Computed values

Formula  Space group  Theory  Distance between the nearest oxygen and hydrogen atoms [Å]  Distance between the nearest erbium and oxygen atoms [Å]  Distance between the nearest hydrogen and bromine atoms [Å]
monoclinic ErO2H2Br  P21/m, #11  r²SCAN+rVV10  0.97  2.28  2.60